Computed values

Al3PAs2 (space group P3m1) / B1WC / calculated Eg^dir 2.664 eV
Sr2TiO4 (space group Pbam) / evGW0@r2SCAN / calculated Eg^dir 5.014 eV
GeC (space group P6̄m2) / DFT-PBEsol / calculated Eg^dir 1.335 eV
chalcopyrite AgFeSe2 (space group I-42d) / HISS / calculated Eg^dir 2.206 eV / maximum local spin moment 3.884 Bohr magnetons